Computed values

crystal, system, method, remark, apparent activation energy relative to the separated reactants [eV], energy barrier with respect to the adsorbed state [eV]
amorphous SiO2 with 4.1 OH per nm², "reaction O-[C5H13O2Si]* + Hf(OtBu)4 → O-Hf(OtBu)3* + [C5H13O2Si]OtBu (Hf(OtBu)4 = tetrakis(tert-butoxo)hafnium) at a full inhibitor layer of trimethoxy(propyl)silane (bound by Si(nPr)(OMe)3 + H* → SiC5H13O2* + CH4O; 2.8 per nm²), 1.45 nm² cell", ωB97M-V//r2SCAN+rVV10, "not checked against measurements; from a constrained structure, not a true saddle; one patch of a glass that a learned potential made; the slab has a lower form", 3.73, 4.75